First-principles data

We ran r2SCAN with HSE06 band edges on ZrO₂ with a SnV metal gate (remark: a learned potential made the glass; doubtful) and found that its Schottky barrier height for holes is 3.71 eV.
When Al₂O₃ with a Ta metal gate is calculated with r2SCAN with HSE06 band edges (remark: a learned potential made the glass; doubtful), the Schottky barrier height for holes is 4.56 eV.